Simulation summary

* MgCdZn2S4 (space group P3m1), -1.5% [0001] uniaxial strain: MACE-MPA-0 (machine-learned potential) E(ε) − E(0) 1.406 meV atom⁻¹, uniaxial stress σ (positive in tension) -1.325 GPa
* h-BN (space group P63/mmc): rev-vdW-DF2 bulk modulus B_0 138 GPa; vs measured: bulk modulus = 36 GPa (h-BN)
* ordered Zr0.5Ti0.5O2 (space group Pc), [100] axis strained by +1.5%, remaining dimensions unchanged: PBEsol E(ε) − E(0) 2.345 meV atom⁻¹, uniaxial stress σ (positive in tension) 5.112 GPa
* Ni2NCl (space group P-4m2): r2SCAN DOS within ~0.2 eV of E_F 0.350 states/eV per atom, mean Fermi speed 1.347 10⁵ m/s